Calculated properties

LDA+U predicts that W2TiVO8 (space group Immm) (+2.4% biaxial strain in the (001) plane) (remark: not the ground state) has a density of states within about 0.4 eV of the Fermi level of 0.271 states/eV per atom, a spin polarisation near the Fermi level of 5.25 % and a largest spin moment on one atom of 2.000 μB.